Simulation summary

* triclinic Ti6Nb17WO36 (P1): r2SCAN+U bulk modulus 165 GPa
* CdAlON (Pca21): DFT-r2SCAN bulk modulus 154 GPa
* monoclinic Ca2TiWO6 (P21/c): DFT-r2SCAN bulk modulus 190 GPa
* PrAgAsP (P21/m): r2SCAN+rVV10 bulk modulus 81 GPa
* orthorhombic Y3MgIn (Cmcm): DFT-r2SCAN bulk modulus 51 GPa
* CrGe (P213): DFT-r2SCAN bulk modulus 75 GPa
* tetragonal SiO2 (I-42d): r2SCAN+rVV10 bulk modulus 27 GPa [measured: SiO2 (amorphous, fused silica): bulk modulus 37 GPa (approximate value)]
* orthorhombic MnCoB (Fmmm): DFT-r2SCAN bulk modulus 201 GPa
* Mg2HgS3 (Cmc21): DFT-r2SCAN bulk modulus 59 GPa
* Sc2Ru3Si4 (C2/c): DFT-r2SCAN bulk modulus 182 GPa
* tetragonal PbGe3 (P-4m2): r2SCAN+rVV10 bulk modulus 55 GPa
* Bi2InTe4 (R-3m): r2SCAN+rVV10 bulk modulus 33 GPa
* tetragonal MgPd3 (I4/mmm): DFT-r2SCAN bulk modulus 143 GPa
* orthorhombic Hg2CdTe3 (Cmc21): r2SCAN+rVV10 bulk modulus 43 GPa
* CrCoP (Pnma): DFT-r2SCAN bulk modulus 175 GPa
* Ba16PbMn7I48 (P-1): r2SCAN+U+rVV10 bulk modulus 21 GPa
* orthorhombic FeRh4Si2 (Pnma): DFT-r2SCAN bulk modulus 225 GPa
* Heusler Ni2NbSn: DFT (LDA) bulk modulus 207 GPa
* tetragonal ScPt2Cu (P4/mmm): DFT-r2SCAN bulk modulus 186 GPa
* tetragonal Hf4AlSi (I422): DFT-r2SCAN bulk modulus 132 GPa
* tetragonal Ca2SbH (P4/nmm): DFT-r2SCAN bulk modulus 45 GPa
* monoclinic Co7Pt3 (C2/m): DFT-r2SCAN bulk modulus 212 GPa
* orthorhombic Tb3Pt4Si4 (Immm): DFT-r2SCAN bulk modulus 155 GPa
* rhombohedral MnFe6Co (R-3m): DFT-r2SCAN bulk modulus 166 GPa
* Ni5O8 (R-3m): r2SCAN+U bulk modulus 131 GPa
* monoclinic Zr4AsTe5 (C2/m): DFT-r2SCAN bulk modulus 29 GPa
* orthorhombic CaY2O4 (Pnma): DFT-r2SCAN bulk modulus 104 GPa
* cubic Ba2ScPaO6 (Fm-3m): DFT-r2SCAN bulk modulus 139 GPa
* cubic Ba3BiO (Pm-3m): r2SCAN+rVV10 bulk modulus 44 GPa
* orthorhombic GeSeS (I212121): r2SCAN+rVV10 bulk modulus 25 GPa
* monoclinic BaAu2Bi2 (P21/m): r2SCAN+rVV10 bulk modulus 64 GPa
* monoclinic ZrO2: DFT-r2SCAN bulk modulus 189 GPa [measured: bulk modulus 210 GPa (ZrO2 type, 7-coordinated)]